{"compound": "monoclinic C6H16Ag2Cl4N2", "space_group": "P21/c", "system": "(100) slab, terminated by Ag over Cl, from the bulk band edges", "method": "DFT-HSE06", "ionization energy [eV]": 7.38}
{"compound": "AgTiF6", "space_group": "P-1", "system": "(10-1) surface, ending in half a plane of Ag over F, from the bulk band edges", "method": "DFT-HSE06", "ionization energy [eV]": 10.10}